First-principles data

Mo(110) (clean surface), C atom (in C6H5S; bonded to H and 2 C, and to Mo of the surface; C-C 1.43 to 1.46 Å, C-surface Mo 2.23 Å; one of 2 alike) of reacted PhSH (split into C6H5S (on Mo) and H (on Mo)), θ = 0.89 nm⁻² | RPBE ΔSCF on r2SCAN+rVV10 geometries (remark: not checked against measurements; other products may be lower) | core-level C 1s binding-energy shift (relative to C bonded to H and 2 C in gaseous PhSH, 1.39 and 1.39 Å from its heavy neighbours, after adding the adsorbate-free surface's work function) -1.78 eV
Pca2_1 HfO2 (111) slab in vacuum (3 cation layers), c as the polar axis, 1×2 slab, 1 O²⁻ removed from the negative side and placed on the positive side in each 90 Å² cell | r2SCAN+rVV10 (remark: not checked against measurements) | polar displacement in the middle of the film as a fraction of the bulk value, along the bulk displacement direction 103 % | magnitude of the cation off-centring relative to the anions, parallel to the surface, at the centre of the film 0.222 Å | out-of-plane cation displacement relative to the anions at the slab centre (towards the positive face) 0.197 Å
beta-Ga2O3, magnesium substitutional on gallium, charge 0, spin 1/2, on the Ga site with 6 O at a mean 2.00 Å, about C1 symmetry, nucleus: O with 2 Ga at 1.92 to 2.09 Å and 1 Mg at 2.15 Å, with the most spin | DFT-HSE06 | Fermi contact hyperfine coupling a_iso of ¹⁷O -52.1 MHz | anisotropic ¹⁷O hyperfine coupling constant b (A∥ = a + 2b) -129 MHz | CQ(¹⁷O) -14.0 MHz | asymmetry parameter of the electric-field-gradient (EFG) tensor 0.41 | Voronoi spin population of the atom 0.876 electrons | integrated s spin density inside the atomic PAW sphere 0.013 electrons
ZrO2 in the polar orthorhombic Pca2_1 phase, 0% biaxial strain relative to the polar phase's (111) plane, lowest-energy orientation for this phase | DFT (LDA) (remark: not checked against measurements) | smallest pseudocubic lattice constant 5.016 Å | intermediate pseudocubic lattice constant 5.030 Å | maximum pseudocubic lattice parameter 5.214 Å